DFT results

baddeleyite-type hafnia, oxygen–hafnium divacancy, charge -1, spin 1/2, on the O site with 3 Hf at a mean 2.08 Å, about C1 symmetry, nucleus: O with 2 Hf at 2.12 to 2.19 Å, with the most spin; r²SCAN on HSE06 geometries (remark: this charge is never the stable one; in a test radical the isotropic part was over 25% off the all-electron value); isotropic ¹⁷O hyperfine coupling a: -96.1 MHz; axial ¹⁷O hyperfine coupling b (A∥ = a + 2b): -123 MHz
quartz (silicon dioxide) (P3<sub>2</sub>21), Ga on the Si site next to C on the O site, charge -1, spin 1, about C1 symmetry, nucleus: O with 1 Si at 1.57 Å and 1 Ga at 1.82 Å, 2.97 Å from the atom with the most spin; DD-PBE0 on HSE06 geometries; isotropic ¹⁷O hyperfine coupling a: -10.9 MHz; axial ¹⁷O hyperfine coupling b (A∥ = a + 2b): -1.45 MHz; quadrupole coupling eQVzz/h of ¹⁷O: -4.39 MHz; net spin on the atom (in its Voronoi cell): 0.021 electrons
θ-aluminum oxide, O vacancy defect, charge -1, spin 1/2, on the O site with 3 Al at a mean 1.79 Å, about Cs symmetry, nucleus: O with 3 Al at 1.75 to 1.87 Å, 5.73 Å from the atom with the most spin; DD-PBE0 on HSE06 geometries; isotropic ¹⁷O hyperfine coupling a: -16.4 MHz; axial ¹⁷O hyperfine coupling b (A∥ = a + 2b): -1.97 MHz; quadrupole coupling eQVzz/h of ¹⁷O: 3.40 MHz; net spin on the atom (in its Voronoi cell): 0.028 electrons